DFT results

At the PBEsol+SOC level, Mn3IrCu2Al3 (P-62m) (at 12 GPa) shows an electronic DOS in a window of about ±0.2 eV centered on the Fermi energy of 0.499 states/eV per atom, a largest single-site spin moment (m_max) of 3.004 μ_B and a max. abs. orbital moment on a single atom of 0.031 μ_B.
According to PET-OMAD-S+D3(BJ) (machine-learned potential), Ti4SnS10 (C2/m) has a softest optical mode frequency at q = 0 (negative if unstable) of 52.86 cm^-1.
At the WC level, ordered Al0.5Ga0.5N (P3m1) (38% unlike-species pairs, P3m1 ordering) (remark: doubtful: it includes the strain energy of another functional's geometry) shows an energy measured from that of the P3m1 ordering with an unlike-pair fraction of 25% of 0.062 meV atom⁻¹.
At the r2SCAN+SOC level, TiCu3 (Pm-3m) shows an electronic DOS in a window of about ±0.2 eV centered on the Fermi energy of 1.142 states/eV per atom, a largest single-site spin moment (m_max) of 0.953 μ_B and a max. abs. orbital moment on a single atom of 0.004 μ_B.
At the PET-OMat-S (machine-learned potential) level, Co2Pt2Ni3 (C2/m) (uniaxially strained by +2.4% along [010], zero transverse strain) shows an energy relative to the unstrained structure of 5.413 meV atom⁻¹ and a longitudinal stress in uniaxial tension (+) or compression (−) of 5.822 GPa.
At the SevenNet-l3i5 (machine-learned potential) level, Hf4Ni3Zn (P4/mmm) shows a softest optical mode frequency at q = 0 (negative if unstable) of 30.94 cm^-1.
According to DFT (r2SCAN), ordered Ge0.125Si0.875 (Cm) ((010) plane strained biaxially by +1.6%) has a m_e* of 0.27 m₀.
At the optB88-vdW level, RuOCl2 (Immm) shows a mean atomic volume of 18.5 Å³/atom.